Simulation summary

Calculations on the gas-phase dissociative ionization e⁻ + InCl(NMe2)2 → In(NMe2)2⁺ + Cl + 2 e⁻ with PBE0-D3(BJ)//ωB97X-D3(BJ) (remark: not checked against measurements; a ground state's spin is unsure) yield a 0 K thermochemical threshold energy of 10.34 eV.
With r2SCAN-D4//ωB97X-D3(BJ), we obtain for dissociative electron attachment to gas-phase C2N2 yielding CN⁻ + CN (parent molecule: cyanogen) (remark: not checked against measurements) a 0 K thermochemical threshold energy of 2.17 eV.
Calculations on the gas-phase DEA channel Te(SH)2 + e⁻ → Te(SH) + SH⁻ with r2SCAN-D4//ωB97X-D3(BJ) (remark: not checked against measurements) yield a 0 K thermochemical threshold energy of -0.07 eV.
With r2SCAN-D4//ωB97X-D3(BJ), we obtain for dissociative ionization of gaseous SiH3(CF3) into SiH2(CF3) + H⁺ + 2 e⁻ by electron impact (remark: not checked against measurements) a 0 K thermochemical threshold energy of 17.36 eV.
Calculations on the gas-phase dissociative electron attachment e⁻ + F3NO → NF3⁻ (much stretched) + O with ωB97M-V//ωB97X-D3(BJ) (remark: not checked against measurements) yield a 0 K thermochemical threshold energy of 1.62 eV.
With ωB97M-V//ωB97X-D3(BJ), we obtain for the gas-phase dissociative ionization e⁻ + SiF3(dmae) → SiF2(dmae)⁺ + F + 2 e⁻ (dmae: 2-dimethylaminoethoxo) (remark: not checked against measurements) a 0 K thermochemical threshold energy of 11.58 eV.
With r2SCAN-D4//ωB97X-D3(BJ), we obtain for the IrO2 + Br⁻ channel of DEA to gaseous IrO2Br (remark: not checked against measurements) a 0 K thermochemical threshold energy of 0.01 eV.
Calculations on the gas-phase dissociative ionization e⁻ + MoCp2(NH2)2 → MoCp(NH2)2 + Cp⁺ + 2 e⁻ with PBE0-D3(BJ)//ωB97X-D3(BJ) (remark: not checked against measurements; a ground state's spin is unsure) yield a 0 K thermochemical threshold energy of 10.49 eV.
Calculations on SeBr⁻ formation through loss of neutral NH2 in DEA to gaseous SeBr(NH2) with PBE0-D3(BJ)//ωB97X-D3(BJ) (remark: not checked against measurements) yield a 0 K thermochemical threshold energy of 0.16 eV.
With ωB97M-V//ωB97X-D3(BJ), we obtain for dissociative attachment of a free electron to an isolated VS molecule to form V⁻ and S (remark: not checked against measurements) a 0 K thermochemical threshold energy of 3.65 eV.
Calculations on dissociative electron ionisation of an isolated C2HF molecule into C2F⁺, atomic hydrogen and 2 outgoing electrons (parent molecule: fluoroacetylene) with r2SCAN-D4//ωB97X-D3(BJ) yield a 0 K thermochemical threshold energy of 16.50 eV.
Calculations on the gas-phase dissociative electron attachment e⁻ + acnac → CH3NCCHC(O)CH3⁻ + CH3 (parent molecule: the neutral radical of the 4-methylamino-3-penten-2-onato ligand) with PBE0-D3(BJ)//ωB97X-D3(BJ) (remark: not checked against measurements) yield a 0 K thermochemical threshold energy of 1.27 eV.
Calculations on the electron-impact fragmentation of CHFClBr gas into the cation CHClBr⁺ and the atomic anion F⁻ with CCSD(T)//ωB97X-D3(BJ) (remark: not checked against measurements) yield a 0 K thermochemical threshold energy of 9.42 eV.
With ωB97M-V//ωB97X-D3(BJ), we obtain for the gas-phase reaction e + AsO(OH)2 → OH⁺ + AsO(OH) + 2e (remark: not checked against measurements) a 0 K thermochemical threshold energy of 14.47 eV.
With r2SCAN-D4//ωB97X-D3(BJ), we obtain for the electron-impact fragmentation of ZrF2(OH)2 gas into the cation ZrF(OH)2⁺ and the atomic anion F⁻ (remark: not checked against measurements) a 0 K thermochemical threshold energy of 10.18 eV.
With PBE0-D3(BJ)//ωB97X-D3(BJ), we obtain for the gas-phase electron-impact dissociative ionization CH2FCHF2 + e⁻ → CHF2CH2⁺ (rearranged) + F + 2e⁻ (parent molecule: 1,1,2-trifluoroethane) a 0 K thermochemical threshold energy of 12.17 eV.